Simulation summary

crystal	space group	case	method	remark	result
zinc-blende ZnS(110) at 1 ML H2S (one per top Zn), a third of it split into SH and H	-	S atom (in C2H6S; bonded to H and C, and to Zn of the surface; donating an H bond to S) of reacted EtSH (bonded to the surface, from which H2S came loose), coverage 0.82 per nm²	HSE06 ΔSCF on r²SCAN+rVV10 geometries	not checked against measurements; the surface is metastable, as it has a lower form; other products may be lower	S 2p3/2 binding energy minus that of S attached to H and C in gaseous CH3CH2SH -0.84 eV
W–O bond cleavage in WO2(OH)-OWO2OH (a cluster model of WO3) by OH⁻ in aqueous solution	-	3 further explicit waters, etchant at 1 mol/L, hydrolysis	ωB97M-V/SMD//B3LYP-D4	this method missed its lab check; the vibrations don't confirm a saddle; includes the metal's uptake of water; the metal may hold too few waters; forms with a further bridge, which can be much lower, were left out	ΔG‡ (W–O cleavage, 25 °C, vs. separated reactants) -82.9 kJ/mol
α-cristobalite SiO2(101) surface with 4.9 single silanol groups per nm²	-	band of the antisymmetric deformation of CH3 bonded to O (6 modes per cell) at the reacting site before the step O-Hf(OMe)3* + H2O → O-Hf(OH)(OMe)2* + MeOH (earlier: Hf(OMe)4 monomer binds at O-H and loses OMe as MeOH), 1.6 nm² cell	DFT-PBEsol	such values missed their lab check in r2SCAN+rVV10	intensity-weighted mean harmonic frequency 1423 cm^-1
Rh atom inserted into amorphous ZrO2	-	charge +1, Fermi level at mid-gap, mean over cells' lowest sites	DD-PBE0 on r²SCAN geometries	not checked against measurements; a learned potential made the glass	solution energy referenced to the isolated Rh atom -3.45 eV
bare Ge(100), with buckled dimers (p(2×2))	-	C atom (in C2H5; bonded to 2 H and C, and to Ge of the surface) of reacted AlEt3 (split into C4H10Al (on Ge) and C2H5 (on Ge)), coverage 0.78 per nm²	HSE06 ΔSCF on r²SCAN+rVV10 geometries	not checked against measurements; other products may be lower	ΔEB(C 1s) with C bonded to 2 H, C and Al in gas-phase AlEt3 as zero -0.77 eV
hydroxylated bixbyite In2O3(111), with 3.4 bridging OH per nm²	-	reaction O-InCl2* + H2O → O-InCl(OH)* + HCl (co-reactant's ligand exchange; following O-H* + InCl3 → O-InCl2* + HCl; the grafted In is bonded to one O and one OH of the surface), 1.78 nm² cell	transition-state theory on ωB97M-V//r²SCAN+rVV10	r2SCAN+rVV10 missed its lab check on barriers; a higher saddle may lie on the way; the products lie above the transition state; the saddle may be that of another motion	log k (base 10, s⁻¹) referenced to the adsorbed state, T = 400 °C 2.3
Pb2ZrTiO6	R3m	scandium substituting for titanium (ScTi)	DD-RSH-CAM	this charge state isn't settled	nearest-neighbor Sc-O distance (charge state +3) 2.00 Å; Sc off-site displacement, q = +3 0.24 Å; nearest-neighbor Sc-O distance (charge state -1) 2.05 Å; Sc off-site displacement, q = -1 0.04 Å
diffusion of the Co self-interstitial along the coincidence interface of B20 CoSi(001) with Ti(0001)	-	matched at 6:15 surface cells, rotated by 0°, Ti strained by 3.4% and -0.5%	DFT-r2SCAN	this method missed its lab check; an idealized interface; the host has moments that may be an artifact; not relaxed in its magnetic state; r2SCAN probably overstates its magnetism; may not be fully relaxed; the interface was relaxed in a higher electronic state	segregation energy relative to the same defect in bulk CoSi (negative = favourable) -4.72 eV